{"compound": "Ge(111), with one H on each top Ge atom", "system": "etch step (*Ge)SiH2F → *GeH + SiHF(g) (SiHF leaving), 1.25 nm² cell", "method": "r²SCAN+rVV10", "product Ge-H bond length (new bond) [Å]": 1.54}